DFT results

compound  system  functional  remark  axial ⁹¹Zr hyperfine coupling b (A∥ = a + 2b) [MHz]
baddeleyite (zirconia)  copper-on-zirconium substitution, charge +1, spin 1, about C1 symmetry, nucleus: Zr with 7 O at 2.04 to 2.36 Å, 2.36 Å from the atom with the most spin  PBEsol on HSE06 geometries  hardly checked against measurements for such a metal; a lower, rearranged state exists; the isotropic part lacks core polarization  -0.26